First-principles data

With GGA-PBEsol, we obtain for a neutral N vacancy (site 2 of 2) in beta-V2N (space group P-31m) (27-atom cell) a density of states within about 0.4 eV of the Fermi energy of 0.697 states/eV per atom.
With GGA-PBEsol, we obtain for a (0001)-oriented surface of AgLi<sub>2</sub>P (space group P6<sub>3</sub>/mmc, no. 194) (thickness t = 3.8 Å) an ionisation energy of 1.68 eV.